Calculated properties

PBEsol run on rhombohedral Ti4C3 in No. 166 finished: volume = 11.2 Å³/atom
r2SCAN run on Zr3O2 in R-3c finished: λ × mean-squared phonon energy from r2SCAN (SOC correction included, if any) = 135 meV², ω_log (r2SCAN, with any SOC correction) = 19.8 meV
r2SCAN run on Zr2N in I41/amd, spin-orbit: if heavy finished: phonon-limited resistivity at 300 K along the most conductive direction (r2SCAN, with any spin-orbit correction) = 44.34 μΩ-cm, r2SCAN electrical resistivity anisotropy ratio (max/min, including any SOC correction) = 1.06, phonon-limited electrical resistivity at 77 K from the Ziman formula = 5.90 μΩ-cm, phonon-limited TCR at 300 K (r2SCAN, including any SOC correction) = 0.402 % per K, Drude momentum relaxation time of electrons at 300 K in r2SCAN, with any spin-orbit coupling correction included = 10.0 fs, Drude plasma energy at the r2SCAN level, with any correction for the spin-orbit interaction = 3.26 eV
DD-RSH-CAM with spin-orbit coupling run on cubic ordered Mg0.75Zn0.25S in No. 215 finished: calculated DD-RSH-CAM minimum direct gap minus fundamental gap = 0.00 eV
r2SCAN run on (001) orthorhombic Cr4C3N surface in No. 42, spin-restricted finished: surface formation energy = 3.29 J/m²
r²SCAN+rVV10 run on trigonal PdCs6H2 in No. 164 finished: shear modulus = 1 GPa, Young's modulus of elasticity = 3 GPa
spin-polarised G0W0@r²SCAN (with r²SCAN+U's spin-orbit coupling added) run on spinel nickel germanate, start: r²SCAN finished: r2SCAN+G0W0 band gap with SOC = 3.65 eV, exchange splitting of the conduction band edge from G0W0 on top of r2SCAN including spin-orbit coupling = 0.00 eV, onset of unoccupied d states measured from the conduction band bottom (G0W0+SOC, r2SCAN starting point) = 0.86 eV
r²SCAN+rVV10 run on Hg2CdTe2S in Cmc21 finished: volume = 31.2 Å³/atom
r²SCAN+U run on tetragonal zircon BVO in No. 141 finished: bulk modulus K = 125 GPa [lab value: BiVO4 (C2/c): bulk modulus 150 GPa]
r²SCAN+rVV10 run on monoclinic Bi2SnNa3 in No. 12 finished: E_form = -0.34 eV/atom
r2SCAN run on SmRhIn in P-62m finished: hyperbolic window width ΔE = 0.00 eV, C* = 6, lightness L* = 76, CIELAB red–green component = -1, CIE b* = -6, minimum plasma energy over polarizations = 2.88 eV
Boltzmann equation in r²SCAN+U run on GaMoO4 in I41md finished: relative contribution of phonon coherences to the lattice thermal conductivity at 300 K (BTE, r2SCAN+U) = 4.19 %, mean phonon Γ/ω (r2SCAN+U, 300 K) = 1.7 %